Calculated properties

Formula, Case, Theory, Remark, Result
clean α-quartz SiO2(0001) with siloxane-bridge termination, "etch step (*O)3SiF + HCl(g) → (*O)2SiClF + *OH (HCl breaking the Si-O back bond; once the site has reacted with 1 HF), simulation cell of 1.44 nm²", HSE06-D3(BJ)//r2SCAN+rVV10 with a ωB97M-V cluster correction, r2SCAN+rVV10 missed its lab check on barriers, activation barrier (from the adsorbed state) 1.49 eV; transition-state energy (relative to the separated reactants) 1.26 eV; reverse barrier 0.44 eV; overall barrier (largest rise from any state to a later one) 1.49 eV
"Ge(100)-(2×1):H, one H per surface dimer atom", "reaction Ge-H* + Zr(NMe2)4 → Ge-NMe2* + ZrH(NMe2)3 (ligand's swap with surface hydrogen), A = 1.28 nm² per surface cell", ωB97M-V//r2SCAN+rVV10, not checked against measurements, "activation barrier (from the adsorbed state) 0.84 eV; transition-state energy (relative to the separated reactants) 0.03 eV; reverse barrier (from the adsorbed products) 0.59 eV; overall barrier (largest rise from any state to a later one, desorption included) 1.54 eV"